We ran DFT (r2SCAN) on B-doped Σ7 (21-30)[0001] symmetric tilt grain boundary of hcp Ru (areal solute density 1/0.61 nm⁻²) (remark: only its sign was checked against measurements; the host has moments that may be an artifact) and found that its Rice-Wang change in work of separation per solute atom, solute at its most stable site on either fracture surface (negative if embrittling) is 0.13 eV and its work of separation with solute minus that without, per area (solute at the most stable site of either fracture surface) is 0.03 J m⁻².